{"formula": "As2 Ca1 O8 V1", "sg": "C2/m", "xc": "r²SCAN", "average electron effective mass [mₑ]": 2.62}
{"formula": "Co1 Mn2 Ni1", "sg": "C2/m", "xc": "MACE-MPA-0 (machine-learned potential)", "θD^el [K]": 429.0}
{"formula": "ordered In₀.₇₅Al₀.₂₅As", "sg": "R-3m", "case": "neutral aluminum-on-arsenic antisite (Al_As) (next to 6 In), 32 atoms per supercell, pure elements as reference", "xc": "PET-OMAD-S (machine-learned potential)", "E_form [eV]": 0.8}
{"formula": "PdNi4Cu4", "sg": "I4/mmm", "case": "(100) surface, 7.6 Å film", "xc": "HSE", "magnetic moment [μB/atom]": 0.4}
{"formula": "beta-KP2SbSe6", "sg": "P21", "xc": "HSE", "calculated max. energy gap near EF [eV]": 2.656, "calculated occupied-unoccupied gap [eV]": 2.656}
{"formula": "Ni2 Sn3", "case": "film with its surfaces parallel to the (0001) planes, ca. 11 Å thick, outermost nickel exchanged for cobalt", "xc": "GGA-PBEsol", "average nearest-neighbour interatomic distance [Å]": 2.478, "geometric thickness (center to center of the outermost atoms) [Å]": 10.13, "nearest-neighbour separation between a substitutional atom and the host film [Å]": 2.294}
{"formula": "Ba1 O6 Sr1 Zr2", "sg": "I-42m", "xc": "MACE-MPA-0 (machine-learned potential)", "remark": "without LO-TO splitting", "highest phonon wavenumber at q = 0 (without LO–TO splitting) [1/cm]": 745}
{"formula": "Al1 Cu1 Y1", "sg": "P-62m", "xc": "optB88-vdW", "mean density of states in a window of roughly ±0.4 eV centred on EF [states/eV per atom]": 0.549}
{"formula": "Bi1 Sn2 Sr2", "sg": "Cmmm", "case": "(110) face, 8.7 Å thin film", "xc": "GGA-PBEsol", "vacuum work function [eV]": 3.1}
{"formula": "pilsenite (Bi₄Te₃)", "xc": "SOGGA", "calculated occupied-unoccupied gap [eV]": 0.081}
{"formula": "In3 Li2 Na1 Nb3 Rh3", "sg": "Imm2", "xc": "r²SCAN", "bulk modulus K [GPa]": 142}
{"formula": "La4Ag2O", "sg": "I4/mmm", "case": "(001) surface, 15.1 Å film", "xc": "MACE-MPA-0 (machine-learned potential)", "surface energy per unit area [J m⁻²]": 0.5}